Q: What does r²SCAN give for rhombohedral Ba4N2HCl in R-3m?
A: The density ρ is 4.921 g/cm3, the ⟨dNN⟩ is 2.874 Å, the lattice constant a is 4.057 Å, the length of lattice vector c is 43.59 Å and the average Ba-site bond length (first coordination sphere) is 2.862 Å.

Task: estimate the PBEsol result for rhombohedral KRbCdSnCl6 in R3.
Answer: atomic volume 29.2 Å³ per atom

Q: What does PET-OMat-S (machine-learned potential) give for SrZnInCdGa in C2 (remark: doubtful: it relaxed to a cell whose proportions differ from the given one's by over 8%)?
A: The highest Gamma-point phonon wavenumber of the calculated cell is 178.9 cm-1 and the SrZnInGa2–SrZnInCd2 mixing energy (Imm2 endmembers as reference) is 29.87 meV/atom.

Q: What does SCAN+rVV10 give for rhombohedral ordered Zn0.5Hg0.5TiO3 in R3 (ε_[0001] = +2.4%, uniaxial)?
A: The atomic volume is 11.3 Å³ per atom.

Q: What does PET-OMat-S (machine-learned potential) give for ScWO4 in Cmmm (remark: doubtful: it relaxed to a cell whose proportions differ from the given one's by over 8%)?
A: The G_Hill is 85.44 GPa, the modulus of elasticity (Hill average) is 223.0 GPa, the νH is 0.305, the polycrystalline P-wave velocity is 6.767 km s⁻¹, the vt (polycrystal) is 3.584 km s⁻¹ and the Debye temperature from elastic wave velocities is 518.3 K.

Task: estimate the LDA result for GaAl3N4 in P3m1 (at 20 GPa).
Answer: atomic volume 9.6 Å³ per atom

Task: estimate the r²SCAN result for monoclinic Rb2AuInBr4 in P2/m.
Answer: mean distance between the gold site and the 6 closest atoms 3.332 Å

Q: What does HSE06 give for orthorhombic In2Te in Cmcm?
A: The atomic volume is 31.1 Å³ per atom.

Q: What does PBEsol give for tetragonal Zr2FeIn in P4/mmm?
A: The bulk modulus B0 is 114 GPa.

Task: estimate the PET-MAD-S 1.6 (machine-learned potential) result for hexagonal ScIrGa in P-6m2.
Answer: atomic volume 16.7 Å³ per atom

Q: What does PBEsol give for rhombohedral K2PbSe2O8 in R-3m?
A: The softest optical mode frequency at q = 0 (negative if unstable) is -29.78 cm-1, the mean electronic dielectric constant ε∞ is 3.315, the static refractive index n(0) averaged over directions is 1.821 and the extraordinary minus ordinary refractive index is -0.120.

Q: What does PBEsol give for tetragonal NbCu2 in I4/mmm?
A: The atomic volume is 13.5 Å³ per atom.

Q: What does PBEsol+DMFT give for trigonal VTe2 (vanadium ditelluride) in P-3m1?
A: The maximum PM-phase persistent d-shell moment is 1.239 μB, the maximum short-time (τ = 0) d-shell moment is 2.210 μB and the ratio of the quasiparticle effective mass to the band mass is 2.251.

Q: What does PBEsol give for trigonal CsKPbF6 in P3m1 (under biaxial strain of -2% in the (0001) plane)?
A: The softest optical mode frequency at q = 0 (negative if unstable) is -34.95 cm-1, the mean electronic dielectric constant ε∞ is 2.422, the static refractive index n(0) averaged over directions is 1.556 and the extraordinary minus ordinary refractive index is -0.022.

Task: estimate the HSE06 result for rhombohedral Ca2RuZn3 in R-3m.
Answer: DOS near EF (about ±0.2 eV) 0.364 states/eV per atom, G_Hill 28.37 GPa, modulus of elasticity (Hill average) 75.11 GPa, elastic constant C11 104.5 GPa, elastic constant C12 39.25 GPa and elastic constant C13 60.61 GPa

Task: estimate the rMS-RPBEl result for tetragonal LaYAl2 in P4/mmm.
Answer: DOS near EF (about ±0.2 eV) 0.400 states/eV per atom